Calculations on barium tin germanide (Ba8Sn2Ge) in C2/m with r2SCAN yield an electrons per atom (filled shells, Ge 4s) of 1.8, a band centre from the Fermi level (filled shells, Ge 4s) of -7.50 eV, an electrons per atom (filled shells, Ge 4p) of 4.2 and a band centre from the Fermi level (filled shells, Ge 4p) of -1.29 eV.
With r2SCAN+rVV10 shifted to the HSE06 gap, we obtain for Cs3IF2 in Immm a refractive index at long wavelengths of 1.63, an electronic permittivity of 2.66, a refractive index at 589 nm of 1.66, a birefringence at long wavelengths of 0.018, a birefringence at 589 nm of 0.020 and a Abbe number of 37.
With r2SCAN, we obtain for barium rhodium palladium arsenide (BaRhPdAs2) in I-4m2 an absorption of a small sphere in water (400 to 700 nm) of 22 μm²/μm³ and an absorption of a small sphere in water (700 to 1350 nm) of 12 μm²/μm³.
Calculations on C14H18Br4GeN2 in C2/m with r2SCAN+rVV10 yield a quadrupole coupling size (Ge) of 10.6 MHz, a highest NQR line (Ge) of 1.75 MHz, a field gradient Vzz (Br) of 45.9 ×10²¹ V/m², a field gradient's asymmetry (Br) of 0.10, a quadrupole coupling size (Br) of 343 MHz and a highest NQR line (Br) of 172 MHz.